Computed values

A C atom (in C9H24N3Zr; bonded to 2 H, N and C; one of 3 alike) of the adsorbed product of the step N-H* + Zr(NEtMe)4 → N-Zr(NEtMe)3* + HNEtMe on β-Si3N4(0001) with 6.0 NH2 and 6.0 NH per nm² (coverage 0.67 per nm²) was studied in PBEsol ΔSCF on r2SCAN+rVV10 geometries (remark: not checked against measurements; the product may have lower forms), where its shift in C 1s binding energy relative to C bonded to 2 H, N and C in gas-phase Zr(NEtMe)4 (TEMAZ) equals -1.35 eV. The band of the O-H stretch of hydrogen-bonded OH bonded to Si (11 modes per cell) at the reacting site before the step O-H* + HfCl4 → O-HfCl3* + HCl on 4H-SiC(0001) slab with one OH adsorbed on every first-layer Si atom (1.0 nm² supercell) was studied in rev-vdW-DF2 (remark: an idealized termination), where its avg. bond length (stretching bonds) equals 0.983 Å. Within PBEsol on HSE06 geometries, the V_{O}–W_{Hf} center in baddeleyite-type hafnium oxide (charge +1, spin 1/2, on the O site with 4 Hf at a mean 2.20 Å, about C1 symmetry, nucleus: Hf with 7 O at 2.03 to 2.26 Å, 3.55 Å from the atom with the most spin) is found to have a spin density integrated over the atom's Voronoi cell of 0.003 electrons. Within hybrid DFT (HSE06), interstitial H in alpha-quartz GeO2 (space group P3121) (net spin 0 μB at charge +1 and 1 μB at charge 0) (remark: one charge is never the lowest (negative U); from an extrapolated curve; such values missed their lab check) is found to have an E_rel (q = 0, from the q = +1 geometry) of 2.17 eV and a SHR in charge state 0, from the geometry of charge state +1 of 89. Within DFT-PBEsol, interfacial Mo in the Ir(111)/Ta-TaN(0001) coincidence interface (Ta-terminated TaN, WC structure type) (area per solute 1.02 nm², supercell with 16:13 surface cells, rotation angle 13.9°, in-plane strains in TaN of 2.7% and 2.7%) (remark: the same calculation in r2SCAN missed its lab check; an idealized interface, with no sites tried inside the TaN; the conductor would break within itself first) is found to have a ΔW_sep per solute atom (Rice-Wang), solute on the TaN fracture surface, negative for embrittlement of 2.09 eV. 2H-WSe₂ (P63/mmc) substitutionally doped with bromine to 6.7×10²⁰ cm⁻³ (2.08% of the selenium sites) (non-SOC calculation, bulk layered phase, ordered array of charge-neutral dopants, undoped lattice constants from r2SCAN+rVV10) was studied in TASK on r2SCAN+rVV10 geometries (remark: the same calculation in HSE06 missed its lab check), where its theoretical Δ(EC − EV) of the pristine host with the same density n of jellium-compensated electrons equals -0.006 eV. Within HSE06-D3(BJ)//r2SCAN+rVV10, the reaction NiI* + F* + HI(g) → NiI2* + HF(g) at a top Ni atom (originally bonded to 5 F) on NiF₂ surface with (110) orientation (surface unit cell of 1.20 nm²) (remark: not checked against measurements) is found to have a reaction energy ΔE for taking up the ligand of 0.69 eV. Within DFT (r2SCAN), an O atom (bonded to 2 In and 1 Ga; 2.88 Å from the defect) at an O vacancy holding two H (charge 0; as two H on metals; the missing O was bonded to 3 Ga; nearest metals Ga at 1.6 Å, Ga at 2.1 Å, Ga at 2.4 Å, In at 3.3 Å and Ga at 3.4 Å) in non-crystalline In-Ga oxide of metal composition In:Ga = 1:1 (remark: not checked against measurements; a learned potential made the glass; includes a lasting rearrangement of the glass; with the core hole its sign may differ) is found to have an O 1s binding energy shift without final-state effects, relative to the O average in the defect-free film of -0.29 eV and an O 1s binding energy shift in the initial-state approximation, relative to the same atom without the defect of -0.22 eV. Within DFT (r2SCAN), an Ru atom dissolved interstitially in amorphous W₅₀Si₂₀N₃₀ (seeded in the largest open-volume sites and relaxed, site-averaged) (remark: this method missed its lab check; a learned potential made the glass; an estimate, as the glass settled further at some sites; single hops understate the barrier to diffusion) is found to have an insertion energy at the transition state of the easiest hop, with respect to bulk Ru of 1.75 eV. Within r2SCAN+rVV10 on rev-vdW-DF2 geometries, an ordered monolayer of the carboxylic acid C7H5F9O2 (R-COOH → RCOO* + ½ H2, R = 1H,1H,2H,2H-perfluorohexyl) on bare W(110) substrate (2.83 molecules/nm², 1 per cell) (remark: not checked against measurements) is found to have a φ (uncoated substrate) of 5.03 eV. N trapped at a vacancy of C in NbC (space group Fm-3m) was studied in DFT (r2SCAN) (remark: not checked against measurements), where its base-10 logarithm of the number of vacancies per host atom needed to bind half of the nitrogen atoms at 100 °C equals -65.1, its base-10 logarithm of the number of vacancies per host atom needed to bind half of the nitrogen atoms at 400 °C equals -35.6 and its base-10 logarithm of the number of vacancies per host atom needed to bind half of the nitrogen atoms at 800 °C equals -21.9. Within r2SCAN+rVV10//rev-vdW-DF2, the reaction Ni(cyclo[CCHCHCHCH])(NO)* → Ni(NO)* + cyclo[CCHCHCHCH]* on Al-terminated Ni2Al3(10-11) (remark: this method puts whole depositions too far uphill; a ligand is bound by another atom than usual) is found to have a reaction energy E_rxn, non-interacting separate adsorbates of -0.36 eV. Within r2SCAN molecular dynamics, the recoil ejection of InF from the surface of F-modified a-InGaZnO₄ (O → 2 F, 0.9 per nm²), initially bare (kick along the outward normal to the group InF as a whole with ligands that it shared with its neighbours, which has 3 In-O and 1 F-Ga bonds to the surface and whose In lies 1.10 Å below the highest atom, 1.16 nm² cell at 0 K) (remark: not checked against measurements; a learned potential made the glass; the threshold for a recoil of one of its atoms alone could be quite different) is found to have an energy threshold for recoil-induced ejection (E_thr) of 12.8 eV and a minimum recoil energy for ejection over the removal energy at frozen geometry of 1.76. Within hybrid DFT (HSE06), •Si(Si)_3 with added OH near the interface between HfSiO₄ and Si(001) (in the silicon layer, 0.6 Å away from interface 2 with HfSiO₄, bottom (001) face) (remark: one site in one model; its depth differs with its charge) is found to have a net spin polarization N↑ − N↓ in charge state 0 of 0.00 μ_B. the aqueous cleavage of the Si-O bond of Si(SiH3)3-OH (a cluster model of silicon) by OH⁻ (3 additional explicit H₂O, etchant at 1 mol L⁻¹, associative reaction path) was studied in LC-ωPBE-D3(BJ)/SMD//B3LYP-D4 (remark: this method missed its lab check), where its Gibbs free energy of activation ΔG‡ at 25 °C for the greatest climb from the reactants or any previously reached minimum equals 57.0 kJ/mol and its decadic logarithm of the Eyring–Polanyi rate per bond in s⁻¹ at 25 °C with etchant at 1 mol dm⁻³ equals 2.8. Within transition-state theory on rev-vdW-DF2//r2SCAN+rVV10, the reaction PH2* + H* → PH* + H2(g) (elimination from an adsorbed fragment; the group's H leaves with the other site's H) at two bonded surface atoms (Ge-PH2 and Ge-H) on (110)-oriented Si with an otherwise H-saturated surface (1.25 nm² surface cell) (remark: not checked against measurements; its electronic state is in doubt) is found to have a log₁₀[k(400 °C)/s⁻¹] for the barrier-crossing step of 0.6, a log₁₀[k(600 °C)/s⁻¹] for the barrier-crossing step of 3.8, a log₁₀[k(800 °C)/s⁻¹] for the barrier-crossing step of 5.7 and a log₁₀[k(1000 °C)/s⁻¹] for the barrier-crossing step of 7.1. The Hᵢ–Nb_{Zr} center in monoclinic zirconia (charge -1, spin 1/2, about C1 symmetry, nucleus: O with 3 Zr at 2.15 to 2.20 Å, 1 H at 2.26 Å and 1 Nb at 2.26 Å, 2.26 Å from the atom with the most spin) was studied in PBEsol on HSE06 geometries (remark: the sign means little, as η is near 1), where its ¹⁷O CQ equals 1.01 MHz. Within DFT-PBEsol, the band of the symmetric Hf-Cl stretch of Cl bonded to Hf (one mode per cell) at the reacting site after the step Zn-O-H* + HfCl4 → Zn-O-HfCl3* + HCl (earlier: ZnMe2 binds at O-H and loses Me as CH4, then H2O replaces the grafted group's Me with OH, releasing CH4) on (101) surface of α-cristobalite SiO₂ with 4.9 Q³ silanols/nm² (1.6 nm² supercell) (remark: such values missed their lab check in r2SCAN+rVV10; the product may have lower forms; less sure, as it couples to atoms that were held) is found to have a harm. freq. of 366 1/cm. The reaction H(g) → H(surface) on Ge(111):H (one H atop each top-layer Ge atom) at an added H coverage of 3.2 per nm² (surface unit cell of 1.25 nm²) was studied in RPBE//r2SCAN+rVV10 (remark: r2SCAN+rVV10 missed its lab check on metals; a rebuilt layer, which a real surface needn't reach), where its average reaction energy from zero to this coverage equals -1.95 eV. Within r2SCAN+rVV10, the reaction S(g) → S(surface) on clean Ag(111) surface after uptake of 3.5 S atoms/nm² (surface unit cell of 0.86 nm²) (remark: this method missed its lab check) is found to have an average reaction energy from zero to this coverage of -3.85 eV. thermal ALD of Co on Co(0001) using Co(acac)2 and SiH(CH₃)₃ (doses: 10 Pa for 2 s then 100 Pa for 10 s, with 5 s purges, acac: acetylacetonate) was studied in a mean-field microkinetic model on optB88-vdW//rev-vdW-DF2 (worse than guessing on published processes) (remark: this model missed its lab check; the model has no sink for the precursor's carbon, so any that stays limits growth; saturation is unsure, as dense layers rebuild the surface; no growth of Co, with solid C favoured; that may be false, as this functional puts deposition too far uphill), where its net growth per cycle (GPC) of Co at 100 °C equals 0.00 atoms/nm², its net growth per cycle (GPC) of Co at 200 °C equals 0.00 atoms/nm², its net growth per cycle (GPC) of Co at 300 °C equals 0.00 atoms/nm² and its net growth per cycle (GPC) of Co at 400 °C equals 0.00 atoms/nm². SiCl₂F₂* on Si-terminated ZrSi₂(021) (c < a < b) was studied in RPBE//rev-vdW-DF2 (remark: the same calculation in rev-vdW-DF2 missed its lab check), where its Ead (negative = bound) equals 0.17 eV and its energy of formation from HF(g), SiH₄(g), HCl(g) and H₂(g) equals -3.51 eV. Fᵢ migration in CNTi₂ (space group I4₁/amd) (in its equilibrium configuration F kicks out a host N atom and occupies its site) was studied in DFT (r2SCAN) (remark: not checked against measurements; the lowest interstitial has a host atom off its site, which may take a high barrier to reach; in the undisturbed crystal it would dissolve less, bind to vacancies much more strongly and perhaps move faster; reaching this path from the most stable site may cost more), where its 3D migration energy barrier Em without zero-point correction equals 2.10 eV and its activation barrier for 3D migration including zero-point vibrational energy equals 2.10 eV. An O atom (bonded to 3 Zn; 3.91 Å from the defect) at an O vacancy holding one H (charge -1; as H on metal; the missing O was bonded to 1 Ga and 2 Zn; nearest metals Ga at 1.5 Å, Zn at 1.5 Å, Zn at 1.9 Å, Zn at 3.1 Å and Zn at 3.2 Å) in non-crystalline Ga-Zn oxide of metal composition Ga:Zn = 1:5 was studied in DFT (r2SCAN) (remark: such values missed their lab check; a learned potential made the glass; it may ionize in a larger cell; metals trap two of the electrons, and in HSE06 such forms are almost never as stable as charge +1), where its C_Q(¹⁷O) equals 4.77 MHz and its asymmetry parameter of the nuclear quadrupole interaction equals 0.39.